Computed values

1. surface reaction MoO2Br2(ads) + Al(ads) → MoO2Br(ads) + AlBr(ads) on Mo(321) bearing 5.4 preadsorbed Al per nm², slab cell with a surface area of 1.11 nm²: r2SCAN+rVV10//rev-vdW-DF2 (remark: the same calculation in rev-vdW-DF2 missed its lab check on clean surfaces' barriers) ETS(covered) − ETS(clean), both relative to the gas phase 1.75 eV
2. NH3* → NH2* + H* step on the (111) facet of Ir precovered with 1.9 hfac per nm², 1.61 nm² cell, hfac: hexafluoroacetylacetonate: RPBE//rev-vdW-DF2 (remark: the clean surface's cell may differ in width) ETS(covered) − ETS(clean), both relative to the gas phase 0.23 eV
3. Ru(trimethylenemethane)(CO)3* → Ru(CO)3* + trimethylenemethane* on Ru(10-15) precovered with 8.9 O per nm², 1.69 nm² cell, tmm: trimethylenemethane: optB88-vdW//rev-vdW-DF2 (remark: the same calculation in rev-vdW-DF2 missed its lab check on clean surfaces' barriers; the layer has a lower arrangement that the search missed; the layer rearranges into a higher form than its reference, and a lower one may exist; the search may have missed a lower arrangement of the layer; the clean surface's value is doubtful) ETS(covered) − ETS(clean), both relative to the gas phase 2.57 eV
4. elementary step RhCl(CO)2* → RhCl(CO)* + CO* on Rh(211) at an Si precoverage of 3.7 nm⁻², slab cell with a surface area of 1.07 nm²: optB88-vdW//rev-vdW-DF2 (remark: the same calculation in rev-vdW-DF2 missed its lab check on clean surfaces' barriers; the clean surface's value is doubtful) ETS(covered) − ETS(clean), both relative to the gas phase -0.06 eV